Calculated properties

## SrRuO3 (C2/m), at 600 K
r2SCAN results
frequency below which phonons contribute 50% of κL in 100 nm grains: 109 cm^-1
frequency below which phonons contribute 90% of κL in 100 nm grains: 420 cm^-1

## Sm2O3 (P-3m1), at 600 K
r2SCAN results
frequency below which phonons contribute 50% of κL in 100 nm grains: 87 cm^-1
frequency below which phonons contribute 90% of κL in 100 nm grains: 375 cm^-1

## ZnCr₅S₈ (No. 119), at 300 K
r2SCAN results
frequency below which phonons contribute 50% of κL in 100 nm grains: 79 cm^-1
frequency below which phonons contribute 90% of κL in 100 nm grains: 194 cm^-1

## CrP2O8 (C2/c), at 300 K
r2SCAN results
frequency below which phonons contribute 50% of κL in 100 nm grains: 106 cm^-1
frequency below which phonons contribute 90% of κL in 100 nm grains: 290 cm^-1

## spinel ZnFe₂O₄ (No. 227), at 300 K
r2SCAN+U results
frequency below which phonons contribute 50% of κL in 100 nm grains: 95 cm^-1
frequency below which phonons contribute 90% of κL in 100 nm grains: 241 cm^-1

## ZnIn₂SnSb₄ (No. 121), at 600 K
r2SCAN+rVV10 results
frequency below which phonons contribute 50% of κL in 100 nm grains: 41 cm^-1
frequency below which phonons contribute 90% of κL in 100 nm grains: 103 cm^-1

## K₃BaCu₇S₆ (No. 12), at 300 K
r2SCAN results
frequency below which phonons contribute 50% of κL in 100 nm grains: 36 cm^-1
frequency below which phonons contribute 90% of κL in 100 nm grains: 90 cm^-1

## BiInIrO₆ (No. 163), at 600 K
r2SCAN results
frequency below which phonons contribute 50% of κL in 100 nm grains: 53 cm^-1
frequency below which phonons contribute 90% of κL in 100 nm grains: 401 cm^-1

## K₂PaSe₃ (No. 12), at 300 K
r2SCAN+rVV10 results
frequency below which phonons contribute 50% of κL in 100 nm grains: 42 cm^-1
frequency below which phonons contribute 90% of κL in 100 nm grains: 104 cm^-1

## Sr₂Ga₂SiO₇ (No. 4), at 600 K
r2SCAN results
frequency below which phonons contribute 50% of κL in 100 nm grains: 51 cm^-1
frequency below which phonons contribute 90% of κL in 100 nm grains: 217 cm^-1

## Ga-1212 Sr₂EuCu₂GaO₇, at 300 K
r2SCAN results
frequency below which phonons contribute 50% of κL in 100 nm grains: 74 cm^-1
frequency below which phonons contribute 90% of κL in 100 nm grains: 327 cm^-1

## RhAsSe (P213), at 600 K
r2SCAN results
frequency below which phonons contribute 50% of κL in 100 nm grains: 107 cm^-1
frequency below which phonons contribute 90% of κL in 100 nm grains: 183 cm^-1

## La₄N₂S₃ (No. 58), at 300 K
r2SCAN results
frequency below which phonons contribute 50% of κL in 100 nm grains: 62 cm^-1
frequency below which phonons contribute 90% of κL in 100 nm grains: 197 cm^-1

## Zn₄MnOS₄ (No. 8), at 600 K
r2SCAN results
frequency below which phonons contribute 50% of κL in 100 nm grains: 57 cm^-1
frequency below which phonons contribute 90% of κL in 100 nm grains: 136 cm^-1

## Ga₄GeSb₂Se (No. 121), at 300 K
r2SCAN+rVV10 results
frequency below which phonons contribute 50% of κL in 100 nm grains: 56 cm^-1
frequency below which phonons contribute 90% of κL in 100 nm grains: 119 cm^-1

## CaCuF₄ (No. 140), at 300 K
r2SCAN results
frequency below which phonons contribute 50% of κL in 100 nm grains: 78 cm^-1
frequency below which phonons contribute 90% of κL in 100 nm grains: 250 cm^-1